Crystal & Space group & System & Functional & Remark & Result \\
\hline
PbAl₂ & I4/mmm, #139 & - & r²SCAN & - & density of states within about 0.2 eV of the Fermi energy 0.439 states/eV per atom; mean Fermi velocity ⟨vF⟩ 11.90 10⁵ m/s \\
ScSbSeTe₂ & - & two-dimensional structure & vdW-DF-cx & without LO-TO splitting & ω_max(Γ) 244 cm⁻¹ \\
SrSe (strontium selenide) & Fm3̄m, #225 & +2.4% shear strain between [001] and [110] & LDA & - & average distance from each atom to its closest neighbor 3.067 Å; shortest Sr–X distance (X in the first shell) 3.067 Å; distance from Sr to its farthest first-shell neighbor 3.068 Å \\
Fe3Pt2Ni3 & Pmmm & +1.5% shear strain between [100] and [010] & PBEsol & - & net magnetization 1.47 μB per atom \\
AlB2-type vanadium diboride & P6/mmm, #191 & - & PBE & - & density of states within about 0.2 eV of the Fermi energy 0.414 states/eV per atom; mean Fermi velocity ⟨vF⟩ 4.813 10⁵ m/s; intraband plasma frequency ωp (isotropic average) 5.989 eV; in-plane Drude plasma frequency 5.700 eV; Drude ħω_p (c-axis component) 6.529 eV; ⟨ρλ⟩ (orientational average) 7.233 10⁻¹⁶ Ω m² \\
TiZrO4 & R-3m & - & LDA & - & hole eff. mass (directional harmonic avg.) 0.727 m_e \\
CuCoTe₄ & P2₁/c, #14 & - & PET-OMat-S (machine-learned potential) & - & E_f -0.11 eV per atom \\
rocksalt zirconium nitride & - & - & PBE & - & density of states within about 0.2 eV of the Fermi energy 0.327 states/eV per atom; mean Fermi velocity ⟨vF⟩ 10.33 10⁵ m/s \\